DFT results

zirconium niobium ruthenium nitride (ZrNbRuN3) [P6_322]
functional: PBEsol
cell volume per atom: 10.7 Å3/atom

NaZr2PTe2 [R-3m], on the lattice of NaZr2AsTe2
functional: r2SCAN
average DOS within approximately ±0.2 eV of the Fermi level: 0.282 states/eV per atom

beryllium mercury zinc selenide (BeHg2Zn2Se5) [I-4m2]
functional: TASK
calculated E_g^dir: 1.471 eV

strontium yttrium niobium oxide (Sr2YNbO6) [C2/m]
functional: r2SCAN
remark: doubtful
m_e*: 0.84 m_0

SrSbAs [P3m1]
functional: WC
remark: doubtful
mean magnitude of the group velocity on the Fermi surface: 5.921 10⁵ m/s

Y-Ni-Cu compound YNi3Cu2 [P6/mmm]
functional: r2SCAN
remark: without LO-TO splitting
highest Γ-point phonon frequency: 312 cm^-1

AgNCO [P2_1/m], -1.5% uniaxial strain along [100]
functional: r2SCANh
calculated bandgap energy: 4.16 eV

indium aluminum sulfide (InAl2S3) [C2/m]
functional: HSE06+D3(BJ)
calculated bandgap energy: 2.17 eV

V-Ta compound V2Ta [P-3m1]
functional: r2SCAN
volumetric mass density: 10.46 g cm⁻³
mean nearest-neighbour distance: 2.650 Å
a-axis lattice constant: 4.340 Å
cell parameter along the c axis: 2.753 Å
Ta-site bond length averaged over the 8 nearest neighbours: 2.706 Å

NaLiS [P4/nmm]
functional: HSE06
heat of formation: -1.31 eV per atom

barium indium germanide (Ba2In3Ge) [R-3m]
functional: AM05
heat of formation: -0.46 eV per atom

Sc-Ni-Al-In compound Sc2Ni8AlIn [Immm]
functional: vdW-DF3-opt1
cell volume per atom: 13.5 Å3/atom

kotulskite (PdTe) [P63/mmc], -0.5% biaxial strain in the (0001) plane
functional: PET-OMat-S (machine-learned potential)
remark: without LO-TO splitting
highest Γ-point phonon frequency: 163 cm^-1

ZrPtSTe3 [Pm]
functional: r2SCAN+D3(BJ)
cell volume per atom: 25.6 Å3/atom

BeAg2GeS4 [I-4]
functional: PET-MAD-S 1.6 (machine-learned potential)
c44: 25.46 GPa
Poisson's ratio (Voigt–Reuss–Hill average): 0.345
longitudinal sound speed in the polycrystalline material: 4.579 km s⁻¹
polycrystalline shear wave velocity: 2.229 km s⁻¹
Debye temperature from elastic constants: 275.5 K

magnesium yttrium silicide (MgY3Si2) [P4/mmm]
functional: PET-OMAD-S (machine-learned potential)
ω_max(Γ) of the simulation cell: 248.3 cm^-1